Computed values

HSE06 on r2SCAN geometries run on amorphous multicomponent oxide with In, Ga and Zn cations in a mole ratio of 5:1:6, O atom (bonded to 2 In and 1 Zn; 3.39 Å from the defect) at two interstitial H from a split H2 (charge 0; as one H on metal and a hydroxyl; the metals nearest to either H are Zn at 1.7 Å, Zn at 1.8 Å, In at 2.7 Å, Zn at 2.7 Å and Zn at 2.7 Å) (remark: such values missed their lab check; a learned potential made the glass) finished: C_Q(¹⁷O) = 5.67 MHz
LAK on r2SCAN geometries run on amorphous-phase InGaZnO4, O atom (bonded to 4 In; 3.90 Å from the defect) at an O vacancy holding one H (charge -1; as H on metal; the missing O was bonded to 3 In and 1 Zn; nearest metals In at 2.1 Å, In at 2.1 Å, In at 2.4 Å, Zn at 2.4 Å and Zn at 3.0 Å) (remark: such values missed their lab check; a learned potential made the glass; it may ionize in a larger cell; metals trap two of the electrons, and in HSE06 such forms are almost never as stable as charge +1) finished: C_Q(¹⁷O) = 2.90 MHz
HSE06 on r2SCAN geometries run on amorphous multicomponent oxide with In, Ga and Zn cations in a mole ratio of 2:1:3, O atom (neighbours Zn at 1.86 Å (which has 4 O), Ga at 2.01 Å (5 O), Zn at 2.02 Å (4 O), Zn at 2.36 Å (4 O); 2.51 Å from the defect) at interstitial H (charge -1; as H on metal; nearest metals Zn at 1.6 Å, Zn at 1.7 Å, Zn at 2.8 Å, Zn at 2.8 Å and Ga at 3.0 Å) (remark: such values missed their lab check; a learned potential made the glass; usually not the lowest form at this charge) finished: C_Q(¹⁷O) = 3.88 MHz, quadrupolar asymmetry parameter ηQ = 0.16
LAK on r2SCAN geometries run on amorphous multicomponent oxide with In, Ga and Zn cations in a mole ratio of 4:1:1, O atom (bonded to 4 In; 2.74 Å from the defect) at an O vacancy with one H 4.1 Å away (charge -1; as H on metal; the missing O was bonded to 3 In and 1 Ga; the metals nearest to the vacant site are In at 1.6 Å, In at 1.7 Å, In at 2.5 Å, In at 3.3 Å and In at 3.4 Å) (remark: such values missed their lab check; a learned potential made the glass; it may ionize in a larger cell; metals trap two of the electrons, and in HSE06 such forms are almost never as stable as charge +1) finished: C_Q(¹⁷O) = -2.71 MHz
HSE06 on r2SCAN geometries run on amorphous multicomponent oxide with In, Ga and Zn cations in a mole ratio of 1:3:2, O atom (bonded to 1 In, 1 Ga and 1 Zn; to 1 In, 1 Ga and 2 Zn without the defect; 2.56 Å from the defect) at an O vacancy with one H 2.5 Å away (charge -1; as H on metal; the missing O was bonded to 2 In, 1 Ga and 1 Zn; the metals nearest to the vacant site are In at 1.8 Å, In at 1.9 Å, Ga at 2.3 Å, Zn at 2.5 Å and Zn at 3.7 Å) (remark: such values missed their lab check; a learned potential made the glass; metals trap two of the electrons, and in HSE06 such forms are almost never as stable as charge +1) finished: C_Q(¹⁷O) = 3.79 MHz
LAK on r2SCAN geometries run on amorphous multicomponent oxide with In, Ga and Zn cations in a mole ratio of 2:3:1, O atom (neighbours Ga at 1.91 Å (which has 4 O), Ga at 2.12 Å (4 O), In at 2.15 Å (5 O), In at 2.57 Å (6 O); 2.4 Å from the defect) at an O vacancy (charge 0; the missing O was bonded to 2 In and 2 Ga; nearest metals In at 1.9 Å, Ga at 1.9 Å, Ga at 2.4 Å, In at 2.4 Å and In at 3.6 Å) (remark: such values missed their lab check; a learned potential made the glass) finished: C_Q(¹⁷O) = 3.41 MHz, quadrupolar asymmetry parameter ηQ = 0.40
HSE06 on r2SCAN geometries run on amorphous In-Zn oxide (In:Zn = 1:5), O atom (bonded to 2 In and 2 Zn at 1.95 to 2.21 Å), defect-free, quenched sample 6 (remark: such values missed their lab check; a learned potential made the glass; the sign means little, as η is near 1) finished: C_Q(¹⁷O) = -2.32 MHz
r2SCAN run on amorphous-phase Ga2O3, O atom (bonded to 3 Ga at 1.86 to 1.96 Å), undefected host, quenched structure no. 6 (remark: such values missed their lab check; a learned potential made the glass) finished: C_Q(¹⁷O) = 5.96 MHz, quadrupolar asymmetry parameter ηQ = 0.82
LAK on r2SCAN geometries run on a-InZnO (In:Zn = 1:1), O atom (bonded to 2 In and 2 Zn; 3.72 Å from the defect) at an O vacancy with one H 4.1 Å away (charge -1; as H on metal; the missing O was bonded to 2 In and 2 Zn; the metals nearest to the vacant site are Zn at 1.6 Å, In at 1.8 Å, In at 2.5 Å, In at 3.1 Å and Zn at 3.3 Å) (remark: such values missed their lab check; a learned potential made the glass; metals trap two of the electrons, and in HSE06 such forms are almost never as stable as charge +1) finished: C_Q(¹⁷O) = 2.64 MHz
r2SCAN run on amorphous In-Zn oxide (In:Zn = 1:3), O atom (bonded to 3 Zn; to 4 Zn without the defect; 1.91 Å from the defect) at interstitial H (charge +1; as a hydroxyl; nearest metals Zn at 2.4 Å, Zn at 2.4 Å, Zn at 2.6 Å, In at 2.6 Å and In at 2.9 Å) (remark: such values missed their lab check; a learned potential made the glass; the sign means little, as η is near 1) finished: C_Q(¹⁷O) = 1.34 MHz, quadrupolar asymmetry parameter ηQ = 0.90
HSE06 on r2SCAN geometries run on a-InGaO (In:Ga = 2:1), O atom (bonded to 2 In and 2 Ga at 1.88 to 2.46 Å), undefected host, quenched structure no. 7 (remark: such values missed their lab check; a learned potential made the glass) finished: C_Q(¹⁷O) = 3.74 MHz
r2SCAN run on amorphous Ga-Zn oxide (Ga:Zn = 1:1), O atom (bonded to 1 Ga and 3 Zn at 1.88 to 2.09 Å), defect-free, quenched sample 6 (remark: such values missed their lab check; a learned potential made the glass) finished: C_Q(¹⁷O) = -2.65 MHz, quadrupolar asymmetry parameter ηQ = 0.78
LAK on r2SCAN geometries run on a-InGaO (In:Ga = 1:1), O atom (bonded to 3 Ga; 2.73 Å from the defect) at interstitial H (charge +1; as a hydroxyl; nearest metals Ga at 2.5 Å, In at 2.6 Å, In at 2.9 Å, Ga at 3.1 Å and Ga at 3.2 Å) (remark: such values missed their lab check; a learned potential made the glass) finished: C_Q(¹⁷O) = 3.66 MHz
r2SCAN run on a-InGaO (In:Ga = 1:2), O atom (bonded to 2 In and 1 Ga; 3.43 Å from the defect) at interstitial H (charge -1; as a hydroxyl; nearest metals Ga at 2.3 Å, Ga at 2.4 Å, Ga at 2.6 Å, Ga at 3.0 Å and In at 3.3 Å) (remark: such values missed their lab check; a learned potential made the glass; metals trap two of the electrons, and in HSE06 such forms are almost never as stable as charge +1) finished: C_Q(¹⁷O) = 4.77 MHz, quadrupolar asymmetry parameter ηQ = 0.66
r2SCAN run on amorphous multicomponent oxide with In, Ga and Zn cations in a mole ratio of 1:2:1, O atom (bonded to 2 In and 1 Ga; 2.96 Å from the defect) at interstitial H (charge -1; as H on metal; nearest metals In at 1.7 Å, Ga at 1.8 Å, Ga at 2.5 Å, Zn at 3.1 Å and Ga at 3.4 Å) (remark: such values missed their lab check; a learned potential made the glass; usually not the lowest form at this charge; includes a lasting rearrangement of the glass) finished: C_Q(¹⁷O) = 4.79 MHz, quadrupolar asymmetry parameter ηQ = 0.38
r2SCAN run on a-InZnO (In:Zn = 5:1), O atom (bonded to 2 In and 1 Zn at 1.93 to 2.14 Å), undefected host, quenched structure no. 4 (remark: such values missed their lab check; a learned potential made the glass) finished: C_Q(¹⁷O) = 1.80 MHz, quadrupolar asymmetry parameter ηQ = 0.83
r2SCAN run on a-GaZnO (Ga:Zn = 5:1), O atom (bonded to 2 Ga and 1 Zn at 1.83 to 1.95 Å) (the higher in coupling of 2 such), undefected host, quenched structure no. 8 (remark: such values missed their lab check; a learned potential made the glass) finished: C_Q(¹⁷O) = 5.34 MHz, quadrupolar asymmetry parameter ηQ = 0.22
LAK on r2SCAN geometries run on amorphous In-Ga oxide (In:Ga = 3:1), O atom (bonded to 5 In; to 4 In without the defect; 2.71 Å from the defect) at interstitial H (charge -1; as H on metal; nearest metals In at 1.8 Å, In at 1.9 Å, In at 2.9 Å, In at 3.2 Å and In at 3.3 Å) (remark: such values missed their lab check; a learned potential made the glass; usually not the lowest form at this charge) finished: C_Q(¹⁷O) = -1.88 MHz
HSE06 on r2SCAN geometries run on amorphous multicomponent oxide with In, Ga and Zn cations in a mole ratio of 1:3:6, O atom (bonded to 1 In, 1 Ga and 1 Zn; to 2 In, 1 Ga and 1 Zn without the defect; 1.81 Å from the defect) at an O vacancy holding two H (charge +2; as one H on metal and a hydroxyl; the missing O was bonded to 3 In and 1 Zn; nearest metals In at 2.2 Å, In at 2.4 Å, Zn at 2.5 Å, In at 3.1 Å and In at 3.2 Å) (remark: such values missed their lab check; a learned potential made the glass) finished: C_Q(¹⁷O) = 3.70 MHz
HSE06 on r2SCAN geometries run on amorphous-phase In2O3, O atom (bonded to 3 In; 3.27 Å from the defect) (the lower in coupling of 2 such) at interstitial H (charge -1; as a hydroxyl; nearest metals In at 2.7 Å, In at 2.8 Å, In at 2.9 Å, In at 3.2 Å and In at 3.7 Å) (remark: such values missed their lab check; a learned potential made the glass; metals trap two of the electrons, and in HSE06 such forms are almost never as stable as charge +1) finished: C_Q(¹⁷O) = 6.53 MHz
r2SCAN run on a-GaZnO (Ga:Zn = 1:5), O atom (bonded to 1 Ga and 3 Zn; 3.49 Å from the defect) at an O vacancy holding one H (charge -1; as H on metal; the missing O was bonded to 1 Ga and 3 Zn; nearest metals Zn at 1.6 Å, Zn at 2.2 Å, Zn at 2.2 Å, Ga at 2.3 Å and Zn at 3.3 Å) (remark: such values missed their lab check; a learned potential made the glass; it may ionize in a larger cell; metals trap two of the electrons, and in HSE06 such forms are almost never as stable as charge +1; the sign means little, as η is near 1) finished: C_Q(¹⁷O) = 2.12 MHz, quadrupolar asymmetry parameter ηQ = 0.99
r2SCAN run on amorphous Ga-Zn oxide (Ga:Zn = 2:1), O atom (bonded to 3 Ga and 1 Zn; to 2 Ga and 1 Zn without the defect; 3.60 Å from the defect) at interstitial H (charge -1; as a hydroxyl; nearest metals Ga at 2.2 Å, Ga at 2.2 Å, Zn at 2.4 Å, Ga at 2.9 Å and Ga at 3.1 Å) (remark: such values missed their lab check; a learned potential made the glass; metals trap two of the electrons; the sign means little, as η is near 1) finished: C_Q(¹⁷O) = 2.01 MHz, quadrupolar asymmetry parameter ηQ = 0.93
HSE06 on r2SCAN geometries run on a-InZnO (In:Zn = 1:2), O atom (neighbours Zn at 1.90 Å (which has 4 O), Zn at 1.92 Å (4 O), Zn at 1.96 Å (4 O), Zn at 2.16 Å (4 O); 3.8 Å from the defect) at an O vacancy holding one H (charge -1; as H on metal; the missing O was bonded to 2 In and 2 Zn; nearest metals Zn at 1.9 Å, In at 1.9 Å, Zn at 2.4 Å, In at 2.6 Å and Zn at 3.0 Å) (remark: such values missed their lab check; a learned potential made the glass; it may ionize in a larger cell; metals trap two of the electrons, and in HSE06 such forms are almost never as stable as charge +1) finished: C_Q(¹⁷O) = 3.14 MHz, quadrupolar asymmetry parameter ηQ = 0.49
HSE06 on r2SCAN geometries run on a-InZnO (In:Zn = 2:1), O atom (bonded to 3 In; 3.31 Å from the defect) at interstitial H (charge -1; as a hydroxyl; nearest metals Zn at 2.4 Å, In at 2.5 Å, Zn at 2.6 Å, In at 2.8 Å and In at 3.1 Å) (remark: such values missed their lab check; a learned potential made the glass; metals trap two of the electrons, and in HSE06 such forms are almost never as stable as charge +1; includes a lasting rearrangement of the glass) finished: C_Q(¹⁷O) = 4.63 MHz
HSE06 on r2SCAN geometries run on amorphous In-Ga-Zn oxide (In:Ga:Zn = 1:1:2), O atom (bonded to 2 In, 1 Ga and 1 Zn at 1.90 to 2.25 Å), defect-free, quenched sample 7 (remark: such values missed their lab check; a learned potential made the glass) finished: C_Q(¹⁷O) = -2.11 MHz
HSE06 on r2SCAN geometries run on amorphous multicomponent oxide with In, Ga and Zn cations in a mole ratio of 5:1:3, O atom (bonded to 2 In and 2 Zn; 3.03 Å from the defect) at an O vacancy holding one H (charge +1; as H on metal; the missing O was bonded to 2 In and 2 Zn; nearest metals Zn at 1.9 Å, Zn at 2.0 Å, In at 2.2 Å, In at 2.4 Å and Ga at 3.3 Å) (remark: such values missed their lab check; a learned potential made the glass) finished: C_Q(¹⁷O) = 2.71 MHz
LAK on r2SCAN geometries run on amorphous multicomponent oxide with In, Ga and Zn cations in a mole ratio of 3:2:1, O atom (bonded to 2 In and 1 Ga; 2.77 Å from the defect) at interstitial H (charge -1; as a hydroxyl; nearest metals Ga at 2.3 Å, Ga at 2.6 Å, Zn at 2.6 Å, Ga at 2.7 Å and In at 2.9 Å) (remark: such values missed their lab check; a learned potential made the glass; it may ionize in a larger cell; metals trap two of the electrons, and in HSE06 such forms are almost never as stable as charge +1) finished: C_Q(¹⁷O) = 4.50 MHz
LAK on r2SCAN geometries run on a-InGaO (In:Ga = 1:5), O atom (bonded to 1 In and 2 Ga; 3.66 Å from the defect) at interstitial H (charge -1; as a hydroxyl; nearest metals Ga at 2.3 Å, Ga at 2.5 Å, Ga at 2.6 Å, Ga at 2.7 Å and Ga at 2.9 Å) (remark: such values missed their lab check; a learned potential made the glass; metals trap two of the electrons, and in HSE06 such forms are almost never as stable as charge +1; includes a lasting rearrangement of the glass) finished: C_Q(¹⁷O) = 4.79 MHz
r2SCAN run on amorphous multicomponent oxide with In, Ga and Zn cations in a mole ratio of 10:1:1, O atom (bonded to 3 In and 1 Ga; 3.14 Å from the defect) at interstitial H (charge -1; as H on metal; nearest metals In at 1.8 Å, Ga at 2.3 Å, In at 2.9 Å, In at 2.9 Å and In at 3.7 Å) (remark: such values missed their lab check; a learned potential made the glass; usually not the lowest form at this charge) finished: C_Q(¹⁷O) = 2.84 MHz, quadrupolar asymmetry parameter ηQ = 0.68
r2SCAN run on amorphous multicomponent oxide with In, Ga and Zn cations in a mole ratio of 4:2:3, O atom (bonded to 2 In, 1 Ga and 1 Zn; 2.90 Å from the defect) at an O vacancy holding one H (charge -1; as H on metal; the missing O was bonded to 1 In, 1 Ga and 2 Zn; nearest metals Ga at 1.7 Å, Zn at 1.9 Å, Zn at 1.9 Å, In at 2.6 Å and Ga at 3.2 Å) (remark: such values missed their lab check; a learned potential made the glass; metals trap two of the electrons, and in HSE06 such forms are almost never as stable as charge +1) finished: C_Q(¹⁷O) = -2.14 MHz, quadrupolar asymmetry parameter ηQ = 0.48
LAK on r2SCAN geometries run on a-GaZnO (Ga:Zn = 1:2), O atom (bonded to 4 Zn; 2.72 Å from the defect) at interstitial H (charge -1; as H on metal; nearest metals Zn at 1.7 Å, Zn at 1.8 Å, Zn at 2.7 Å, Zn at 3.0 Å and Zn at 3.3 Å) (remark: such values missed their lab check; a learned potential made the glass; usually not the lowest form at this charge; includes a lasting rearrangement of the glass) finished: C_Q(¹⁷O) = 2.42 MHz